Calculations on SnPdTe3S (Cm) with r2SCAN+D3(BJ) (remark: doubtful) yield a density of states within about 0.2 eV of the Fermi energy of 0.390 states/eV per atom, an arithmetic mean of the Voigt and Reuss shear moduli of 9.78 GPa, a polycrystalline Young's modulus (Hill) of 27.64 GPa and a VRH Poisson's ratio of 0.413.

Calculations on rock-salt titanium(III) nitride (Fm-3m, No. 225) ((111) biaxial strain, ε∥ = +2%, ε⊥ = 0) with DFT-LDA yield a density of states within about 0.2 eV of the Fermi energy of 0.415 states/eV per atom, an avg. Fermi velocity vF of 7.060 10⁵ m/s, a strain energy per atom of 16.38 meV/atom and a mean in-plane stress σ∥ (positive = tensile) of 13.91 GPa.

Calculations on Ru₃PdAl₄ (Pmmm, No. 47) with WC yield a density of states within about 0.2 eV of the Fermi energy of 0.521 states/eV per atom.

Calculations on LaLu₂Zn (P4mm, No. 99) with GGA-PBEsol yield a density of states within about 0.2 eV of the Fermi energy of 1.074 states/eV per atom, an avg. Fermi velocity vF of 2.894 10⁵ m/s, an arithmetic mean of the Voigt and Reuss shear moduli of 29.26 GPa, a polycrystalline Young's modulus (Hill) of 73.13 GPa, an elastic constant C11 of 85.23 GPa and an elastic constant C12 of 21.39 GPa.

With MN12-SX, we obtain for purple plague (AuAl2) (Fm-3m) (-1.2% biaxial strain in the (001) plane) a density of states within about 0.2 eV of the Fermi energy of 0.270 states/eV per atom and an avg. Fermi velocity vF of 11.95 10⁵ m/s.

Calculations on AgCuAl₂ (Cmme, No. 67) (in the IrCuAl₂ lattice) with GGA-PBEsol yield a density of states within about 0.2 eV of the Fermi energy of 0.318 states/eV per atom.

Calculations on AlCoF6 (R-3) with PBEsol+SOC yield a density of states within about 0.2 eV of the Fermi energy of 0.776 states/eV per atom, a maximum spin magnetic moment on a single atom of 3.120 Bohr magnetons and a maximum on-site orbital magnetic moment (absolute value) of 0.259 Bohr magnetons.

With rSCAN, we obtain for NiB (Cmcm) (+4.5% shear strain between [100] and [010]) a density of states within about 0.2 eV of the Fermi energy of 0.275 states/eV per atom and an avg. Fermi velocity vF of 4.826 10⁵ m/s.

Calculations on Ta₅Al (Cmmm, No. 65) with GGA-PBEsol yield a density of states within about 0.2 eV of the Fermi energy of 0.924 states/eV per atom, an arithmetic mean of the Voigt and Reuss shear moduli of 63.10 GPa, a polycrystalline Young's modulus (Hill) of 170.6 GPa, a VRH Poisson's ratio of 0.352, a speed of sound (longitudinal, polycrystalline) of 4.305 km s⁻¹ and an aggregate shear-wave velocity VS of 2.058 km s⁻¹.

With HISS, we obtain for La₂AgAl₇ (P4mm, No. 99) (remark: doubtful: the average over energy may be far from the value at the Fermi level itself, and can even change the other way) a density of states within about 0.2 eV of the Fermi energy of 0.275 states/eV per atom.

Calculations on ordered Ta₀.₂₅Nb₀.₇₅ (P2/m, No. 10) with GGA-PBEsol yield a density of states within about 0.2 eV of the Fermi energy of 1.470 states/eV per atom, an avg. Fermi velocity vF of 4.164 10⁵ m/s, an arithmetic mean of the Voigt and Reuss shear moduli of 44.72 GPa, a polycrystalline Young's modulus (Hill) of 124.3 GPa, a polarization-averaged intraband plasma energy of 8.318 eV and a ρ × λ (directional average) of 4.376 10⁻¹⁶ Ω m².

Calculations on Ti₂WIn (P4/mmm, No. 123) with HSE yield a density of states within about 0.2 eV of the Fermi energy of 0.428 states/eV per atom, an avg. Fermi velocity vF of 4.641 10⁵ m/s, an arithmetic mean of the Voigt and Reuss shear moduli of 73.16 GPa, a polycrystalline Young's modulus (Hill) of 188.8 GPa, an elastic constant C11 of 265.0 GPa and an elastic constant C12 of 111.0 GPa.

Calculations on InGaNSb (P2₁/m, No. 11) with optB86b-vdW yield a density of states within about 0.2 eV of the Fermi energy of 0.258 states/eV per atom.

With GGA-PBEsol, we obtain for AuBiOTe (Cmme) (at 4.5 GPa) a density of states within about 0.2 eV of the Fermi energy of 0.025 states/eV per atom.

Calculations on Hf₂GaN (P6₃/mmc, No. 194) with PBEsol+SOC yield a density of states within about 0.2 eV of the Fermi energy of 0.294 states/eV per atom.

With r²SCAN, we obtain for YNiSiN (P4/nmm, No. 129) a density of states within about 0.2 eV of the Fermi energy of 0.363 states/eV per atom.

Calculations on ZrAg2Ga (I4/mmm) with OFR2 yield a density of states within about 0.2 eV of the Fermi energy of 0.507 states/eV per atom and an avg. Fermi velocity vF of 4.582 10⁵ m/s.

Calculations on VMnAl (I4mm) with r²SCAN yield a density of states within about 0.2 eV of the Fermi energy of 0.883 states/eV per atom and an avg. Fermi velocity vF of 2.514 10⁵ m/s.

With DFT-LDA, we obtain for HfTi₂Zn (P4/mmm, No. 123) a density of states within about 0.2 eV of the Fermi energy of 0.954 states/eV per atom.

Calculations on Ni₂AuIn₃ (Cmmm, No. 65) with r2SCAN+rVV10 yield a density of states within about 0.2 eV of the Fermi energy of 0.476 states/eV per atom.

With HSE, we obtain for AuAsTe₄ (C2/m, No. 12) (uniaxial [100] strain of +1.5%, laterally clamped) a density of states within about 0.2 eV of the Fermi energy of 0.488 states/eV per atom.

With HSE12s, we obtain for Sc₂Pd₃In₂ (R-3m, No. 166) a density of states within about 0.2 eV of the Fermi energy of 0.265 states/eV per atom.

Calculations on LaYGaAl (F-43m, No. 216) with GGA-PBEsol yield a density of states within about 0.2 eV of the Fermi energy of 0.431 states/eV per atom, an avg. Fermi velocity vF of 4.737 10⁵ m/s, an arithmetic mean of the Voigt and Reuss shear moduli of 37.81 GPa, a polycrystalline Young's modulus (Hill) of 94.44 GPa, an elastic constant C11 of 87.59 GPa and an elastic constant C12 of 50.26 GPa.

Calculations on SnGe₄C (Imm2, No. 44) (P = 3 GPa) with HISS yield a density of states within about 0.2 eV of the Fermi energy of 0.033 states/eV per atom.